| crystal | space group | case | theory | remark | result |
|---|---|---|---|---|---|
| wurtzite GaN | - | Be(Ga)-Mn(Ga) complex, charge +1, Cs symmetry, local vibrational mode: the 2nd highest of 3 found about its light atoms, in a phonon gap | HSE06 at r2SCAN's lattice | its lab check passed, but had no case like this | harmonic vibrational wavenumber 464 1/cm |
| otherwise H-passivated (110) surface of Si | - | band of the bend of SiH bonded to three Si (the lower in wavenumber of 2 such; 2 modes per cell) at the reacting site after the step Ge2H6(g) → GeH3* + GeH3* (at two bonded surface atoms (bare Si and bare Ge)), supercell cross-section 1.3 nm² | PBEsol | the product may have lower forms | ω_harm (intensity-weighted mean) 577 1/cm |
| CuAu-I ordered InGaAs₂ | P4̄m2 | Si(In)-Va(In) complex, In and Ga in alternate (001) planes (the real alloy is mostly random), charge -1, Cs symmetry, local vibrational mode: the 2nd highest of 3 | r2SCAN | a nearby empty level may soften the modes too much | harmonic vibrational wavenumber 339 1/cm; harmonic vibrational frequency (64-site supercell, single k-point) 342 1/cm; wavenumber ν̃ in the harmonic approximation (Si-30 replacing Si-28 on the defect's Si site) 330 1/cm |
| rhombohedral LaAlO3 | R-3c | N on O's site, charge +3, C1 symmetry, local vibrational mode: the 2nd highest of 3 found about its light atoms | RPBE at r2SCAN's lattice | its lab check passed, but had no case like this | harmonic vibrational wavenumber 874 1/cm |
| a-InGaZnO₄ (6.9 OH/nm²) | - | band of the bend of OH bonded to two Zn (mixed with the bend of OH bonded to Ga; the higher in wavenumber of 2 such; one mode per cell) at the reacting site after the step O-H* + AlMe3 → O-AlMe2* + CH4, supercell cross-section 1.2 nm² | PBEsol | such values missed their lab check in r2SCAN+rVV10; one small patch, and a learned potential made the glass; the product may have lower forms | ω_harm 884 1/cm |
| H/Si₀.₅Ge₀.₅(100)-(2×1) with two H per dimer (one on each atom) | - | band of the antisymmetric C-H stretch of CH3 bonded to N (mixed with the antisymmetric C-H stretch of CH3 bonded to C; the higher in wavenumber of 2 such; one mode per cell) at the reacting site after the step Si-H* + Hf(NEtMe)4 → Si-Hf(NEtMe)3* + HNEtMe, supercell cross-section 1.2 nm² | r2SCAN+rVV10 | one random arrangement of the alloy; the product may have lower forms | ω_harm 3087 1/cm; anharmonicity-corrected wavenumber (Morse model) 2959 1/cm; ω_harm (D in place of H) 2284 1/cm |
| HfZrO4 | Pc | Ti on Hf's site next to interstitial H, polar orthorhombic phase, Hf and Zr in alternate (001) planes, charge 0, C1 symmetry, local vibrational mode: the 2nd highest of 3, a bend or wag of H across its bond to O | HSE06 at r2SCAN's lattice | - | harmonic vibrational wavenumber 925 1/cm |
| zinc-blende ZnSe | F4̄3m | N(Se)-Va(Se) complex, charge +1, Cs symmetry, local vibrational mode: the 2nd highest of 4 | HSE06 at r2SCAN's lattice | the structure may be metastable in r2SCAN | harmonic vibrational frequency (64-site supercell, single k-point) 562 1/cm |
| hydroxylated (101) face of α-cristobalite SiO₂ with 4.9 OH nm⁻² present as single silanols | - | band of the rock of CH2 bonded to two C (the higher in wavenumber of 2 such; one mode per cell) at the reacting site after the step Ru(chd)(CO)3 → Ru(chd)(CO)2* + CO (chd = 1,3-cyclohexadiene), supercell cross-section 1.6 nm² | rev-vdW-DF2 | such values missed their lab check in r2SCAN+rVV10; the product may have lower forms | ω_harm 1011 1/cm |
| uncovered InP(110) | - | band of the symmetric C-H stretch of CH3 bonded to Si (3 modes per cell) at the reacting site after the step SiMe3(NMe2) → SiMe3* + NMe2*, supercell cross-section 1.5 nm² | r2SCAN+rVV10 | the product may have lower forms | ω_harm (intensity-weighted mean) 2984 1/cm; anharmonicity-corrected wavenumber (Morse model) 2854 1/cm; ω_harm (D in place of H) 2142 1/cm |
| zinc-blende GaP | - | Si(Ga)-Si(Ga) complex, charge 0, Cs symmetry, local vibrational mode: the 2nd highest of 6 | HSE06 at r2SCAN's lattice | the structure may be metastable in r2SCAN | harmonic vibrational frequency (64-site supercell, single k-point) 493 1/cm |
| adsorbate-free Mo(110) | - | band of the up-and-down vibration of H bonded to three Mo (mixed with the in-plane vibration of H bonded to three Mo; one mode per cell) at the reacting site after the step H2O → OH* + H* (H2O dissociates at a bond to H), supercell cross-section 1.1 nm² | rev-vdW-DF2 | such values missed their lab check in r2SCAN+rVV10; the product may have lower forms | ω_harm 1235 1/cm |
| HfO₂ | Pca2₁ | C(O)-Sr(Hf) complex, charge -2, at a 4-fold site of O, C1 symmetry, local vibrational mode: the only one, an asymmetric Hf-C-Hf stretch | PBEsol at r2SCAN's lattice | its lab check passed, but had no case like this | harmonic vibrational wavenumber 873 1/cm |
| adsorbate-free Ru(0001) | - | band of the antisymmetric deformation of CH3 bonded to C (the lower in wavenumber of 2 such; one mode per cell) at the reacting site after the step AlMe2(OiPr) → AlMe(OiPr)* + Me*, supercell cross-section 1.0 nm² | rev-vdW-DF2 | such values missed their lab check in r2SCAN+rVV10; the product may have lower forms | ω_harm 1380 1/cm |
| hexagonal GeO₂ | - | Si(Ge)-Si(Ge) complex, charge 0, C1 symmetry, local vibrational mode: the highest of 16 | HSE06 at r2SCAN's lattice | its lab check passed, but had no case like this | harmonic vibrational wavenumber 1108 1/cm |
| β-Si₃N₄(0001) with surface densities of 6.0 nm⁻² for NH₂ and 6.0 nm⁻² for NH | - | band of the scissor of NH2 bonded to Hf and Si (3 modes per cell) at the reacting site after the step N-HfCl3* + N2H4 → N-HfCl2(NHNH2)* + HCl (earlier: HfCl4 binds at N-H and loses Cl as HCl), supercell cross-section 1.5 nm² | rev-vdW-DF2 | such values missed their lab check in r2SCAN+rVV10; the product may have lower forms | ω_harm (intensity-weighted mean) 1520 1/cm |
| adsorbate-free Ir(111) | - | band of the skeletal bend at N bonded to two C, Ir and Ti (mixed with the skeletal bend at Ti bonded to three Ir and three N; the lower in wavenumber of 2 such; 2 modes per cell) at the reacting site after the step Ti(NMe2)4 → Ti(NMe2)3* + NMe2*, supercell cross-section 1.0 nm² | PBEsol | such values missed their lab check in r2SCAN+rVV10; the product may have lower forms | ω_harm (intensity-weighted mean) 463 1/cm |
| fully OH-covered Si-face 4H-SiC(0001) surface (one OH on each surface Si) | - | band of the O-H stretch of hydrogen-bonded OH bonded to Si (9 modes per cell) at the reacting site before the step O-H* + MoO2Cl2 → O-MoO2Cl* + HCl, supercell cross-section 1.0 nm² | PBEsol | an idealized termination | ω_harm (intensity-weighted mean) 3459 1/cm |
| monoclinic ZrO₂ | - | Ge(Zr)-Si(Zr) complex, charge +1, C1 symmetry, local vibrational mode: the 3rd highest of 3 | PBEsol at r2SCAN's lattice | its lab check passed, but had no case like this; may lie within the host's longitudinal optical band | harmonic vibrational wavenumber 789 1/cm |
| OH-terminated α-Al₂O₃(0001) with 15.3 bridging OH nm⁻² | - | band of the bend of CH bonded to two C and Hf (mixed with the C-C stretch of CH bonded to two C; C-C stretch of CH3 bonded to C; the 3rd highest in wavenumber of 8 such; one mode per cell) at the reacting site after the step O-H* + Hf(MeCp)2Me(OMe) → O-Hf(MeCp)2(OMe)* + CH4, supercell cross-section 1.4 nm² | r2SCAN+rVV10 | such values missed their lab check in r2SCAN+rVV10; the product may have lower forms | ω_harm 1221 1/cm |
| zinc-blende GaAs | F4̄3m | O(As)-Si(As) complex, charge 0, Cs symmetry, local vibrational mode: the highest of 6 | HSE06 at r2SCAN's lattice | - | harmonic vibrational frequency (64-site supercell, single k-point) 421 1/cm |
| wurtzite BeO | P63mc | B on Be's site next to F on O's site, charge 0, C1 symmetry, local vibrational mode: the only one | PBEsol at r2SCAN's lattice | its lab check passed, but had no case like this; may lie within the host's longitudinal optical band | harmonic vibrational wavenumber 1078 1/cm |
| diamond-cubic Ge | Fd3̄m | In(Ge)-N(Ge) complex, at the measured lattice, charge 0, C3v symmetry, local vibrational mode: the 2nd highest of 2 | PBEsol | - | harmonic vibrational frequency (64-site supercell, single k-point) 407 1/cm |
| adsorbate-free W(110) | - | band of the antisymmetric Ru-C stretch of CH2 bonded to C and Ru (mixed with the skeletal bend at C bonded to three C and Ru; torsion of CH3 bonded to C; 2 modes per cell) at the reacting site after the step Ru(dmbd)(CO)3 → Ru(dmbd)(CO)2* + CO* (dmbd = 2,3-dimethylbutadiene), supercell cross-section 1.1 nm² | r2SCAN+rVV10 | such values missed their lab check in r2SCAN+rVV10; the product may have lower forms | ω_harm (intensity-weighted mean) 331 1/cm; ω_harm (D in place of H) 297 1/cm |
| wurtzite AlN | P63mc | C on N's site next to interstitial H, charge +4, C1 symmetry, local vibrational mode: the highest of 4, mainly a stretch of C-H | HSE06 at r2SCAN's lattice | the structure may be metastable in r2SCAN | harmonic vibrational wavenumber 3204 1/cm |